* Pd2TeSe6 (P-31m): r2SCAN+D3(BJ)-ATM (remark: doubtful: it includes the strain energy of another functional's geometry) formation energy -0.18 eV/atom